[DFT (r2SCAN)] hexagonal NiTe: Ni 3d orbital occupancy per atom = 8.9, centre of gravity of the occupied Ni 3d states with respect to the Fermi energy = -2.22 eV, Te 5s orbital occupancy per atom = 1.9, centre of gravity of the occupied Te 5s states with respect to the Fermi energy = -12.39 eV, Te 5p orbital occupancy per atom = 4.3, centre of gravity of the occupied Te 5p states with respect to the Fermi energy = -4.47 eV